Simulation summary

formula; symmetry; system; method; remark; result; measured
Ti15In6Bi2As; Fmmm; -; r²SCAN; -; "density of states N(E) averaged over approximately EF ± 0.4 eV 0.823 states/eV per atom; ΔE_mix vs. I4/mmm Ti5In2Bi and I4/mmm Ti5In2As 6.127 meV atom⁻¹"; -
Hf6C3N2O; P-1; neutral N vacancy, 36-atom cell; HSEsol; -; density of states N(E) averaged over approximately EF ± 0.4 eV 0.207 states/eV per atom; -
Sr2Rh4Sn3Sb; P-4m2; neutral v_{Rh} center (site 1 of 3), 30-atom cell; r²SCAN; -; density of states N(E) averaged over approximately EF ± 0.4 eV 0.510 states/eV per atom; -
Ti4SiC2As; P-6m2; neutral Ti vacancy (site 1 of 2), 32-atom cell; r²SCAN; -; density of states N(E) averaged over approximately EF ± 0.4 eV 0.440 states/eV per atom; -
Ti2TaNbC3; R3m; (11-20) surface, 7.7 Å film; GGA-PBEsol; -; surface energy σ 3.48 J m-2; -
BaMnRhP2; I-4m2; -; GGA-PBEsol; without LO-TO splitting; ω_max(Γ) 403 cm^-1; -
ScNi3B2; Imma; neutral Ni-on-Sc antisite, 36-atom cell, from the pure elements; HSE; doubtful: it includes the strain energy of another functional's geometry; formation enthalpy 1.69 eV; -
ordered HgS0.5Te0.5; I-42d; (110) surface, 6.6 Å film; r²SCAN; -; ionization potential (IP) 5.39 eV; -
Mo9Pt2Ag; P2/m; Nb substituting for Mo (site 2 of 4), 1 in 18; HISS; -; density of states N(E) averaged over approximately EF ± 0.4 eV 0.571 states/eV per atom; -
cinnabar (HgS); P3221; Si substituting for Hg, 1 in 12; HSE; doubtful: it includes the strain energy of another functional's geometry; ΔE_sub 1.41 eV; -
Au4Ag3CdIn; Cm; -; r²SCAN; -; K0 115 GPa; -
Ca2CdO3; -; (001) thin film, about 10 Å thick ({110} on the underlying cubic axes); PBEsol+D4; -; electron affinity (EA) 1.94 eV; -
RbScHgBr6; P312; (11-20) surface, 7.1 Å film; r²SCAN; -; computed energy gap 3.04 eV; -
hexagonal lithium potassium sulphate; -; neutral v_{Li} center, 42-atom cell, from the pure elements; GGA-PBEsol; -; formation enthalpy 5.27 eV; -
MnP-type NiSi; Pnma; -; r²SCAN; -; heat of formation -0.48 eV atom⁻¹; formation enthalpy = -0.444 eV/atom (298 K)
Sc2SbS; R-3m; -; SevenNet-l3i5 (machine-learned potential); -; heat of formation -1.43 eV atom⁻¹; -
CaLa2In9; P4/mmm; neutral La vacancy, 24-atom cell, from the pure elements; r2SCAN+SOC; doubtful: it includes the strain energy of another functional's geometry; formation enthalpy 3.06 eV; -
V5RhPt4; P4/mmm; Zn_{Pt} center (site 1 of 2), 25% Zn; r²SCAN; -; density of states N(E) averaged over approximately EF ± 0.4 eV 0.783 states/eV per atom; -
Sc4Ru3Pd; P4/mmm; Ag_{Pd} center, 1 in 4; r2SCAN+SOC; -; density of states N(E) averaged over approximately EF ± 0.4 eV 0.503 states/eV per atom; -
MgTiNi; P4/nmm; -; GGA-PBEsol; -; K0 80 GPa; -
InAl4BP6; Cm; -; r2SCAN-L; -; CBM effective mass 0.28 m₀; -
AgNi2AsO6; R3; -; DFT-LDA; -; computed ε(lowest unoccupied) − ε(highest occupied) 0.000 eV; -
CsH2I; Pmmn; -; GGA-PBEsol; -; "lowest zone-center optical phonon frequency (negative if imaginary) -167.7 cm^-1; threshold energy for strong absorption (10 per micrometer) 4.630 eV; reflectivity at 589 nm 9.428 %; refractive index at 589 nm 1.886; k (589 nm) 0.000; refractive index at 193 nm 2.032"; -
Co3GaAl3; R-3m; -; r²SCAN; -; "density of states N(E) averaged over approximately EF ± 0.4 eV 0.402 states/eV per atom; spin polarization near EF 25.14 %; largest local magnetic moment (spin contribution) 0.413 μB"; -